Simulation summary

Compound; Case; Functional; Length of the new W-C bond in the product [Å]
α-cristobalite SiO2(101) with 4.9 single Si-OH groups per nm²; "reaction O-WCl4* + AlMe3 → O-WMeCl3* + AlMe2Cl (ligand swap with a co-reactant; following O-H* + WCl5 → O-WCl4* + HCl; the grafted W is bonded to one O and one OH of the surface), periodic surface cell, 1.63 nm²"; r2SCAN+rVV10; 2.08